Calculated properties

Compound  System  Theory  Remark  Lower limit of log10 of the uptake rate on TiSi2(001) over that on SiO2 (250 °C)  Lower limit of log10 of the uptake rate on TiSi2(001) over that on SiO2 (400 °C)  Lower limit of log10 of the uptake rate on TiSi2(001) over that on SiO2 (550 °C)  Upper limit of log10 of the uptake rate on TiSi2(001) over that on SiO2 (250 °C)  Upper limit of log10 of the uptake rate on TiSi2(001) over that on SiO2 (400 °C)  Upper limit of log10 of the uptake rate on TiSi2(001) over that on SiO2 (550 °C)
bare C54-TiSi2(001) vs. a-SiO2 (4.1 OH/nm²)  initial uptake of MoCl5 after the inhibitor aniline (100 Pa; a full layer wherever it stays), precursor partial pressure 10 Pa  transition-state theory on rev-vdW-DF2//r2SCAN+rVV10 (no better than guessing on published processes)  this method missed its lab check on sticking probabilities; first steps on ideal surfaces, not a film's selectivity; one patch of a glass that a learned potential made; the limits are for a further step that takes 1 s or no time; the slab has a lower form; this approach missed its lab check on selectivity; uptake on SiO2 may be too low; uptake on TiSi2(001) is rough  -20.6  -16.0  -14.2  -16.1  -12.5  -10.2